First-principles data

1. triclinic BaCu₂TiO₃Se [P1]: r²SCAN+D3(BJ)-ATM mean electron effective mass 1.79 electron masses
2. orthorhombic Mg₂PN₃ [Cmc2₁]: HSE06+BSE binding energy of the lowest direct exciton 0.743 eV, energy of the lowest bright exciton 5.316 eV, refractive index at 589 nm with excitons 2.068
3. tetragonal Al₈NP₇ [P-4m2]: DFT (PBEsol) (remark: doubtful) mean electronic relative permittivity 8.536, mean lattice thermal conductivity at 300 K 40.72 W/(m K), lattice thermal conductivity across the c axis at 300 K 41.14 W/(m K), lattice thermal conductivity along the c axis at 300 K 39.88 W/(m K), mean lattice thermal conductivity at 300 K with a single isotope of each element 40.72 W/(m K), long-wavelength refractive index (mean over directions) 2.922
4. monoclinic GaAl₃As₂PSb [Cm]: r2SCAN meta-GGA (remark: without LO-TO splitting) highest zone-center phonon frequency 390 cm⁻¹